amorphous InGaZnO<sub>4</sub>, O atom (bonded to 2 In and 2 Ga; 2.41 Å from the defect) at interstitial H (charge -1; as a hydroxyl; nearest metals Zn at 2.3 Å, Ga at 2.3 Å, In at 2.6 Å, Ga at 2.7 Å and Ga at 3.2 Å) by r2SCAN meta-GGA (remark: not checked against measurements; a learned potential made the glass; it may ionize in a larger cell; metals trap two of the electrons, and in HSE06 such forms are almost never as stable as charge +1; includes a lasting rearrangement of the glass; without the cell's charged background, about 0.2 eV higher per unit of positive charge; with the core hole its sign may differ) => initial-state O 1s binding energy relative to the average for oxygen in the defect-free film 0.01 eV, initial-state O 1s core-level binding energy shift relative to the same atom in the defect-free structure -0.32 eV